DFT results

one Cu atom coadsorbed with 0.25 monolayer of S on Rh(111)
functional: r2SCAN+rVV10
remark: not checked against measurements; the program warned about an electronic state; the slab's magnetism may be an artefact; the added element's arrangement is assumed
hopping diffusion barrier in the easiest direction: 0.280 eV

single Mo adatom on Cu(100) with 0.25 ML Zr substituted into the top layer
functional: GGA-PBEsol
remark: not checked against measurements; the adatom is metastable, as it's lower once it enters or rearranges the surface; functionals disagree on its spin; the added element's arrangement is assumed
hopping diffusion barrier in the easiest direction: 0.294 eV
barrier for exchange with a surface atom: 0.003 eV

a single W adatom on one layer of pseudomorphic Ir on Ru(0001)
functional: RPBE
remark: not checked against measurements; the added element's arrangement is assumed
hopping diffusion barrier in the easiest direction: 0.677 eV

individual W ad-atom on W(110) whose topmost layer has one in four atoms replaced by Pb
functional: RPBE
remark: not checked against measurements; the adatom is metastable, as it's lower once it enters or rearranges the surface; it may sink or react before it hops; the added element's arrangement is assumed
hopping diffusion barrier in the easiest direction: 2.088 eV
barrier for exchange with a surface atom: 1.507 eV

a single Mo adatom on Ta(110) with Bi in a quarter of its top layer
functional: r2SCAN+rVV10
remark: not checked against measurements; the adatom is metastable, as it's lower once it enters or rearranges the surface; it may sink or react before it hops; a lower route may have been missed; the adatom is partly embedded, or the surface buckles under it; the added element's arrangement is assumed
hopping diffusion barrier in the easiest direction: 1.094 eV
barrier for exchange with a surface atom: 0.331 eV

single titanium adatom on a bare TiN(100) surface
functional: r2SCAN+rVV10
remark: this method missed its lab check on barriers; the program warned about an electronic state
hopping diffusion barrier in the easiest direction: 0.382 eV

a single Sn adatom on Mo(110)
functional: GGA-PBEsol
remark: the same calculation in r2SCAN+rVV10 missed its lab check on barriers
hopping diffusion barrier in the easiest direction: 0.426 eV

single Cu adatom on Co(0001) with 0.25 ML Mo substituted into the top layer
functional: RPBE
remark: not checked against measurements; the added element's arrangement is assumed
hopping diffusion barrier in the easiest direction: 0.252 eV